First-principles data

Task: estimate the DFT-r2SCAN result for a neutral Rh-on-Au antisite (site 1 of 2) in Ba8RhAu4 (R-3m) (26-atom cell).
Answer: mean radial shift ⟨Δr⟩ of the defect's first neighbours (negative if inward) -0.210 Å and largest host-atom relaxation distance 0.210 Å

Task: estimate the DFT-r2SCAN result for a neutral zinc-on-nickel antisite defect (site 2 of 2) in Ni6ZnSn (P-6m2, no. 187) (24-atom supercell).
Answer: mean radial shift ⟨Δr⟩ of the defect's first neighbours (negative if inward) 0.017 Å and largest host-atom relaxation distance 0.081 Å

Task: estimate the DFT-r2SCAN result for a neutral Ga vacancy in Sc3RuRh2Ga3 (P-62m) (27-atom cell).
Answer: mean radial shift ⟨Δr⟩ of the defect's first neighbours (negative if inward) 0.059 Å and largest host-atom relaxation distance 0.099 Å

Task: estimate the DFT-r2SCAN result for a neutral missing oxygen atom (next to 1 Ti) in K2TiFeO6 (P4mm, no. 99) (40-atom supercell).
Answer: mean radial shift ⟨Δr⟩ of the defect's first neighbours (negative if inward) 1.222 Å and largest host-atom relaxation distance 1.222 Å

Task: estimate the DFT-r2SCAN result for a neutral Ga vacancy in Y4Ga2O (I4/mmm) (35-atom cell).
Answer: mean radial shift ⟨Δr⟩ of the defect's first neighbours (negative if inward) 0.064 Å and largest host-atom relaxation distance 0.572 Å

Q: What does DFT-r2SCAN give for a neutral missing selenium atom (next to 3 Cr and 1 Zn) in Zn2Cr3GaSe8 (R-3m, no. 166) (28-atom supercell) (remark: not the ground state)?
A: The mean radial shift ⟨Δr⟩ of the defect's first neighbours (negative if inward) is 0.301 Å and the largest host-atom relaxation distance is 0.830 Å.

Q: What does DFT-PBEsol give for a neutral missing iron atom (next to 2 Fe, 6 Ni and 4 Pt) in Fe4Pt3Ni5 (Pm, no. 6) (24-atom supercell)?
A: The mean radial shift ⟨Δr⟩ of the defect's first neighbours (negative if inward) is -0.018 Å and the largest host-atom relaxation distance is 0.073 Å.

Task: estimate the DFT-r2SCAN result for a neutral missing zirconium atom in FeZrF6 (Fm-3m, no. 225) (32-atom supercell).
Answer: mean radial shift ⟨Δr⟩ of the defect's first neighbours (negative if inward) 0.274 Å and largest host-atom relaxation distance 0.274 Å